First-principles data

Cu<sub>3</sub>Sn in P6<sub>3</sub>/mmc, W<sub>Cu</sub> defect, sublattice concentration 1/18 by MS-B86bl -> N(E) within ~0.4 eV of E<sub>F</sub> 0.354 states/eV per atom
TiAuAl in F-43m by HSE06 hybrid DFT -> Voigt–Reuss–Hill shear modulus 62.97 GPa, Hill-averaged Young's modulus 163.3 GPa, C11 191.8 GPa, C12 104.6 GPa, C44 80.54 GPa, Voigt-Reuss-Hill Poisson ratio ν<sub>VRH</sub> 0.296
Cd<sub>3</sub>HgS<sub>2</sub>Se<sub>2</sub> in R3m, Li<sub>Hg</sub> defect, sublattice concentration 1/4 by DFT (PBEsol) -> substitutional energy -0.93 eV
Sc<sub>3</sub>AsTe<sub>2</sub> in C2/c by DFT (PBEsol) -> incompressibility 75 GPa
cassiterite (SnO<sub>2</sub>), Te<sub>Sn</sub> defect, sublattice concentration 1/8 by DFT-LDA -> substitutional energy 2.83 eV
(11-20)-oriented ordered In<sub>0.5</sub>Ga<sub>0.5</sub>O surface in R-3m, t<sub>film</sub> = 4.5 Å by HISS -> theoretical E<sub>gap</sub> 0.20 eV
(110)-oriented Ba<sub>8</sub>AuIn<sub>2</sub> surface in C2/m, t<sub>film</sub> = 11.2 Å by HSE12s -> E<sub>vac</sub> − E<sub>F</sub> 2.39 eV
Y2ZnGa3 in P3m1, (11-20) surface, 6.5 Å film by r2SCAN meta-GGA -> theoretical E<sub>gap</sub> 0.00 eV
(100)-oriented Ru<sub>2</sub>CuAl<sub>3</sub> surface in Pmma, t<sub>film</sub> = 10.4 Å by DFT (PBEsol) -> E<sub>vac</sub> − E<sub>F</sub> 4.84 eV
post-perovskite NaZnF<sub>3</sub>, V<sub>Na</sub><sup>×</sup> defect, 30 atoms per supercell, pure elements as reference by SevenNet-l3i5 (machine-learned potential) -> defect formation enthalpy ΔH<sub>f</sub> 5.16 eV
(110)-oriented Li<sub>4</sub>IrO<sub>4</sub> surface in I4/m, t<sub>film</sub> = 10.1 Å by HSE06 hybrid DFT (remark: not the ground state; doubtful: two programs disagree under PBEsol) -> net magnetic moment μ 0.33 Bohr magnetons per atom
Ru<sub>2</sub>Co<sub>3</sub>Ni<sub>5</sub>Ag<sub>6</sub> in P1 by BEEF-vdW -> N(E) within ~0.4 eV of E<sub>F</sub> 1.113 states/eV per atom, spin polarisation near the Fermi level -49.73 %, largest atomic spin magnetic moment 1.779 μ_B